At the the relaxation of a second structure type (r2SCAN) level, rutile CrO2 in P42/mnm shows a DFT band gap in the fluorite structure of 0.67 eV.